ordered GaI$_{0.5}$Br$_{0.5}$ in #12, under biaxial strain of -0.8% in the (001) plane by PET-MAD-S 1.6+D3(BJ) (machine-learned potential) → volume 34 Å³/atom